Calculated properties

Pd9AlIn2 (Immm), +2.4% (001) biaxial strain, out-of-plane dimension fixed by r²SCAN (remark: without LO-TO splitting) -> top zone-centre optical mode 223 cm-1
Mo3Cu2Al (P4/mmm) by r²SCAN -> product of resistivity and electron mean free path along the c direction 31.92 10⁻¹⁶ Ω m²